Calculations on a carbon dangling bond (three silicon neighbors) with added hydrogen near the interface between Al2O3 and the (0001) face of 4H-SiC (1.0 Å into the 4H-SiC from interface 2, the C face, (000-1), of 4H-SiC against Al2O3) with r2SCAN meta-GGA (remark: one site in one model; this method missed its lab check) yield a C-H bond distance, charge state 0 of 1.094 Å, a harmonic C-H stretch wavenumber, charge state 0 of 3050 cm^-1, an anharmonic C-H stretch wavenumber, charge state 0 of 2930 cm^-1, a harmonic C–²H stretching frequency, charge state 0 of 2239 cm^-1 and an anharmonic C–D stretching-mode wavenumber (q = 0) of 2174 cm^-1. Calculations on a Si dangling bond with three O back-bonds and added CH3 near the SiO2 interface on the polar faces of 4H-SiC (4.6 Å into the amorphous SiO2 from interface 1, the Si face, (0001), of 4H-SiC against SiO2) with r2SCAN meta-GGA (remark: one site in one model; this method missed its lab check) yield a C-H bond distance, charge state 0 of 1.085 Å, a harmonic C-H stretch wavenumber, charge state 0 of 3148 cm^-1, an anharmonic C-H stretch wavenumber, charge state 0 of 3035 cm^-1, a harmonic C–²H stretching frequency, charge state 0 of 2311 cm^-1 and an anharmonic C–D stretching-mode wavenumber (q = 0) of 2250 cm^-1.